DFT results

| Formula | Symmetry | Theory | Result |
|---|---|---|---|
| ordered AlAs0.5Sb0.5 | Pmn2_1, no. 31 | PBEsol | directionally averaged hole effective mass (harmonic mean) 0.333 mₑ; modulus of rigidity (Hill average) 33.58 GPa; aggregate Young's modulus Y (VRH) 85.24 GPa; ν (Hill average) 0.269; Vickers hardness (empirical model) 5.070 GPa |
| SnGe2SiO8 | C2/m, no. 12 | PBEsol | directionally averaged hole effective mass (harmonic mean) 1.365 mₑ; modulus of rigidity (Hill average) 131.7 GPa; aggregate Young's modulus Y (VRH) 331.4 GPa; ν (Hill average) 0.258; polycrystalline longitudinal sound velocity 8.181 km s⁻¹ |
| ordered Na2Se0.75S0.25 | Pm-3m, no. 221 | TPSS | directionally averaged hole effective mass (harmonic mean) 0.859 mₑ; ΔE_mix vs. Fm-3m Na2Se and Fm-3m Na2S 3.716 meV/atom |
| Ba4SiGeS4Se4 | Pm, no. 6 | LDA | directionally averaged hole effective mass (harmonic mean) 0.764 mₑ |